DFT results

Ta3O6N [C2/m] was studied in r²SCAN+rVV10, where its enthalpy of formation equals -2.77 eV/atom.